Computed values

CsK2Sb [Fm-3m]; HSE; computed bandgap energy: 1.53 eV; vs measured: band gap 1.0 eV
CuAl4 [I4/mmm], (110) surface, 8.0 Å film; r²SCAN; ⟨d_NN⟩: 2.634 Å; z_max − z_min of the slab's atomic positions: 6.148 Å; smallest interatomic separation: 2.483 Å